Compound & Symmetry & System & Theory & Result \\
\hline
LaAgTiO4 & P4/nmm & - & HSEsol & calculated energy band gap 3.0 eV \\
ordered Mg₀.₂Cd₀.₈Te & P3m1, no. 156 & - & r²SCAN+rVV10 & volumetric mass density 5.37 g/cm^3; ΔE vs. competing phases 3 meV per atom; crystal binding energy relative to isolated atoms 2.58 eV/atom \\
S1 Sb2 Se2 & R3̄m, no. 166 & scheme: MBD-FI, parts: layers & HSE06+MBD-FI (on r²SCAN+D4's structures) & HSE06 exfoliation energy per unit area with many-body dispersion (MBD-FI) 13.4 meV Å⁻² \\
YScO2 & R-3m & - & DFT (r2SCAN) & cell volume per atom 17 A^3/atom \\